Simulation summary

1. tetragonal Sc<sub>2</sub>ZrZn (No. 99): DFT (r2SCAN) average DOS within approximately ±0.2 eV of the Fermi level 1.119 states/eV per atom, Fermi velocity averaged over the Fermi surface 1.836 10⁵ m/s, Drude plasma energy ħω_p averaged over directions 2.571 eV, ħω_p,ab 2.806 eV, intraband plasma energy for polarisation parallel to the c axis 2.020 eV, orientation-averaged ρλ product 20.35 10⁻¹⁶ Ω m²
2. Rb2WOCl5 (I4mm): HSEsol average DOS within approximately ±0.2 eV of the Fermi level 0.377 states/eV per atom
3. tetragonal Nb<sub>2</sub>Ti<sub>2</sub>GeSi (No. 99): DFT-LDA average DOS within approximately ±0.2 eV of the Fermi level 0.625 states/eV per atom
4. hexagonal ZrPdAl (No. 194): r²SCAN+rVV10 average DOS within approximately ±0.2 eV of the Fermi level 0.441 states/eV per atom
5. tetragonal Sc<sub>4</sub>RuCo (No. 97): DFT (r2SCAN) average DOS within approximately ±0.2 eV of the Fermi level 0.914 states/eV per atom
6. hexagonal Ta<sub>3</sub>V<sub>2</sub>N<sub>5</sub> (No. 187): OFR2 average DOS within approximately ±0.2 eV of the Fermi level 0.090 states/eV per atom
7. monoclinic Ta<sub>2</sub>Nb<sub>4</sub>CN<sub>2</sub> (No. 5): r²SCAN+SOC average DOS within approximately ±0.2 eV of the Fermi level 0.307 states/eV per atom
8. tetragonal YZnSi (No. 109): DFT (r2SCAN) average DOS within approximately ±0.2 eV of the Fermi level 0.381 states/eV per atom, Drude plasma energy ħω_p averaged over directions 4.198 eV, ħω_p,ab 4.211 eV, intraband plasma energy for polarisation parallel to the c axis 4.172 eV, orientation-averaged ρλ product 17.05 10⁻¹⁶ Ω m², bulk resistivity × MFP, basal plane 16.85 10⁻¹⁶ Ω m²
9. orthorhombic La<sub>2</sub>AuSi (No. 38): N12 average DOS within approximately ±0.2 eV of the Fermi level 1.024 states/eV per atom, Fermi velocity averaged over the Fermi surface 2.075 10⁵ m/s
10. trigonal ZrSnS<sub>2</sub>Te<sub>2</sub> (No. 156), +1.5% strain along [11-20], no Poisson relaxation: rVV10 average DOS within approximately ±0.2 eV of the Fermi level 0.277 states/eV per atom, strain energy per atom 1.592 meV/atom, applied uniaxial stress (σ > 0 for tension) 1.114 GPa
11. ZrCuSn (P63mc): hybrid DFT (HSE06) average DOS within approximately ±0.2 eV of the Fermi level 0.370 states/eV per atom
12. rhombohedral Ba<sub>2</sub>CuSi (No. 160), with the lattice vectors of Ba<sub>2</sub>PtSi: DFT (PBEsol) average DOS within approximately ±0.2 eV of the Fermi level 0.781 states/eV per atom, Fermi velocity averaged over the Fermi surface 2.867 10⁵ m/s, Drude plasma energy ħω_p averaged over directions 2.441 eV, ħω_p,ab 2.620 eV, intraband plasma energy for polarisation parallel to the c axis 2.037 eV, c-axis resistivity–mean free path product 35.84 10⁻¹⁶ Ω m²
13. tetragonal Pb<sub>3</sub>HgSe<sub>4</sub> (No. 123): WC average DOS within approximately ±0.2 eV of the Fermi level 0.170 states/eV per atom
14. tetragonal LaCaSi<sub>4</sub> (No. 119), with the lattice vectors of SrCaSi<sub>4</sub>: DFT (r2SCAN) average DOS within approximately ±0.2 eV of the Fermi level 0.348 states/eV per atom, Drude plasma energy ħω_p averaged over directions 4.157 eV, ħω_p,ab 4.667 eV, intraband plasma energy for polarisation parallel to the c axis 2.881 eV, orientation-averaged ρλ product 19.45 10⁻¹⁶ Ω m², bulk resistivity × MFP, basal plane 16.94 10⁻¹⁶ Ω m²
15. monoclinic WMoSiGe<sub>3</sub> (No. 8): DFT (r2SCAN) average DOS within approximately ±0.2 eV of the Fermi level 0.137 states/eV per atom
16. Ta2Si (I4/mcm), +3% biaxial strain in the (001) plane: PBEsol+SOC average DOS within approximately ±0.2 eV of the Fermi level 0.452 states/eV per atom